Mn$_2$CuGeS$_4$ in I-42m, tetragonal; r2SCAN; g(E$_F$) 0.043 per eV per atom
Ca2Pd5Au4 in Fmmm; r2SCAN; g(E$_F$) 0.41 per eV per atom
Ir$_3$Ni$_3$Ti$_2$ in Pmmm, orthorhombic; r2SCAN; g(E$_F$) 0.53 per eV per atom
Al$_{12}$La in I4/mmm, tetragonal; r2SCAN; g(E$_F$) 0.41 per eV per atom
C36 Zn$_2$Nb in P6$_3$/mmc, hexagonal; r2SCAN; g(E$_F$) 0.28 per eV per atom
CrInTe$_2$ in R-3m, rhombohedral; r2SCAN+rVV10; g(E$_F$) 0.61 per eV per atom
ZrMg in Pmmn, orthorhombic; r2SCAN; g(E$_F$) 0.69 per eV per atom
In$_3$Y$_4$ in R-3, rhombohedral; r2SCAN; g(E$_F$) 0.74 per eV per atom
Y6Mg23Sn in Fm-3m; r2SCAN; g(E$_F$) 0.55 per eV per atom
HfCe$_3$Rb$_4$Se$_8$ in R-3m, rhombohedral; r2SCAN+rVV10; g(E$_F$) 0.48 per eV per atom
CuAuBe4 in F-43m; r2SCAN; g(E$_F$) 0.13 per eV per atom
Pd3Pt2In in P21/m; r2SCAN; g(E$_F$) 0.79 per eV per atom